r2SCAN on HSE06 geometries predicts that an Ir atom occupying an Al lattice site in w-aluminum nitride (charge +1, spin 1/2, about C1 symmetry, nucleus: Al with 4 N at 1.88 to 1.92 Å, 3.23 Å from the atom with the most spin) (remark: the isotropic part lacks core polarization) has an isotropic ²⁷Al HFCC of 11.7 MHz and an axial part b of the aluminum-27 hyperfine interaction (A∥ = A$_{iso}$ + 2b) of 0.96 MHz.